Simulation summary

r²SCAN+rVV10 run on amorphous Si0.41H0.38N0.21 (ρ = 2.170 g/cm³) (remark: a learned potential made the glass) finished: cell pressure = 3.2 GPa
r²SCAN+rVV10 run on amorphous Hf0.44Ta0.29Al0.22Sc0.05O2.01 (remark: a learned potential made the glass; this method failed its lab check; its conductivities tend to be low) finished: κAF(600 K) = 0.955 W m⁻¹ K⁻¹
HSE run on amorphous GeO2, N on O's site, mean over sites (remark: this method failed its lab check; a learned potential made the glass) finished: ε(+/0) − Ev = 1.53 eV, Ec − ε(+/0) = 3.69 eV, ε(0/-) − Ev = 3.15 eV, Ec − ε(0/-) = 2.07 eV
HSE run on amorphous Al2SiO5, interstitial O (remark: this method missed its lab check; a learned potential made the glass; HSE06 spreads holes too much in silica) finished: spread (1σ) across sites of the vertical defect level above Ev for charge +1 to 0 = 0.78 eV, spread (1σ) across sites of the vertical defect level above Ev for charge -1 to -2 = 0.60 eV
r²SCAN+rVV10 run on amorphous Al0.4Sn0.4In0.2O1.7 (remark: a learned potential made the glass) finished: cv (harmonic, 100 K) = 0.167 J/g·K, cv (harmonic, 150 K) = 0.262 J/g·K, cv (harmonic, 200 K) = 0.340 J/g·K, cv (harmonic, 250 K) = 0.401 J/g·K, cv (harmonic, 300 K) = 0.446 J/g·K, cv (harmonic, 400 K) = 0.507 J/g·K
r²SCAN run on amorphous Fe73Co16B11 (remark: a learned potential made the glass) finished: cv (harmonic, 100 K) = 0.235 J/g·K, cv (harmonic, 150 K) = 0.328 J/g·K, cv (harmonic, 200 K) = 0.381 J/g·K, cv (harmonic, 250 K) = 0.412 J/g·K, cv (harmonic, 300 K) = 0.431 J/g·K, cv (harmonic, 400 K) = 0.454 J/g·K
r²SCAN+rVV10 run on amorphous Sb18Ge14Te51Se17 (remark: a learned potential made the glass; this method failed its lab check; its conductivities tend to be low) finished: κAF(600 K) = 0.136 W m⁻¹ K⁻¹
r²SCAN run on amorphous B35Ni50Ta15 (remark: a learned potential made the glass; not converged) finished: thermoelectric power at 300 K = 2.1 μV/K